First-principles data

## cubic CdF2(111) on orthorhombic Si2N2O(010)
r2SCAN+rVV10 with HSE06 band edges results
band offset VBM(film) − VBM(substrate): -3.22 eV
band offset CBM(film) − CBM(substrate): -4.64 eV